## Na4Ba3SrAs4 (P-43m)
HSE06 hybrid DFT results
heat of formation: -0.96 eV atom⁻¹

## SnNb2Se6 (P-3m1)
HSE06+D3(BJ) results
heat of formation: -0.71 eV atom⁻¹

## Ag2ThSr2S5 (C2/m)
SG4 results
heat of formation: -1.43 eV atom⁻¹

## BiLaNa2S4 (P2/m)
DFT (PBEsol) results
heat of formation: -1.33 eV atom⁻¹

## molybdenum diarsenide (Pa-3)
DFT (PBEsol) results
heat of formation: 0.39 eV atom⁻¹

## Mg3K2GeP4 (C222)
DFT (PBEsol) results
heat of formation: -0.50 eV atom⁻¹

## YSc2Al2N5 (I4/mmm)
LAK results
remark: doubtful: it includes the strain energy of another functional's geometry
heat of formation: -1.45 eV atom⁻¹

## ZnBa2As2 (Ibam)
HSE06 hybrid DFT results
heat of formation: -1.12 eV atom⁻¹

## Tl4CdSb4Se (R3m)
optB88-vdW results
remark: doubtful: it includes the strain energy of another functional's geometry
heat of formation: 0.08 eV atom⁻¹

## Ta4Ti2CN5 (P3m1)
LAK results
remark: doubtful: it includes the strain energy of another functional's geometry
heat of formation: -1.14 eV atom⁻¹

## Ni8Al3B (P422)
MS1 results
heat of formation: -0.16 eV atom⁻¹

## Cu7Si (Fm-3m)
vdW-DF3-opt1 results
heat of formation: -0.04 eV atom⁻¹

## SnGe8Si3 (P3m1)
DFT (PBEsol) results
heat of formation: 0.06 eV atom⁻¹

## Ba3P6N8O6 (P-3)
DFT-LDA results
remark: doubtful: it includes the strain energy of another functional's geometry
heat of formation: -1.97 eV atom⁻¹

## CuAuZnSnSe4 (I-4)
r2SCAN meta-GGA results
heat of formation: -0.38 eV atom⁻¹

## Ga3PAs2 (Imm2)
DFT (PBEsol) results
heat of formation: -0.34 eV atom⁻¹

## Ga2In5Sb3As4 (R3m)
DFT-LDA results
remark: doubtful: it includes the strain energy of another functional's geometry
heat of formation: -0.14 eV atom⁻¹

## IrGa2 (Immm)
r2SCAN meta-GGA results
heat of formation: -0.43 eV atom⁻¹

## Ni2RhCa2 (Immm)
r2SCAN meta-GGA results
heat of formation: -0.24 eV atom⁻¹

## cesium nitrate (R32)
MS-B86bl results
heat of formation: -0.87 eV atom⁻¹
measured: CsNO3 (P31): formation enthalpy = -118.11 kcal/mol (298 K)

## platinum digermanide (Pnnm)
DFT-LDA results
heat of formation: -0.39 eV atom⁻¹

## Cd2Pd2MgBa (P-3m1)
PET-OMAD-S (machine-learned potential) results
heat of formation: -0.42 eV atom⁻¹

## Sn2CdZnP3Sb (P1)
r2SCAN meta-GGA results
heat of formation: -0.16 eV atom⁻¹

## Au2CoSc3 (P4/mmm)
r2SCAN meta-GGA results
heat of formation: -0.70 eV atom⁻¹